Calculated properties

HfIrRhSn (I-4m2), Fe$_\text{Ir}$ defect, Fe doping level: 20% | HSE06 (remark: doubtful: the average over energy may be far from the value at the Fermi level itself, and can even change the other way) | density of states N(E) averaged over approximately E$_F$ ± 0.4 eV 0.173 states/eV per atom
Ag2Al (P4/nmm), (100) surface, 7.1 Å film | r2SCAN (remark: doubtful) | density of states N(E) averaged over approximately E$_F$ ± 0.2 eV 0.395 states/eV per atom